First-principles data

cubic U3As4 in I-43d by MS0 → N(E) within ~0.4 eV of EF 1.681 states/eV per atom, degree of spin polarisation around EF 89.63 %, largest atomic spin magnetic moment 1.947 Bohr magnetons [observed: ordered moment 1.82 μB (Th3P4 type, for U, net moment along [111])]
tetragonal VW2Si6 in I4/mmm, vanadium-site Nb, substitution level 1/4 by r2SCAN+rVV10 → N(E) within ~0.4 eV of EF 0.230 states/eV per atom
orthorhombic ScIn2S4 in Imma, In-site Sn (4-fold site), substitution level 1/8 by hybrid DFT (HSE06) → N(E) within ~0.4 eV of EF 0.196 states/eV per atom
A15 Cr3Si, Si-site Ag, substitution level 1/8 by OFR2 → N(E) within ~0.4 eV of EF 0.682 states/eV per atom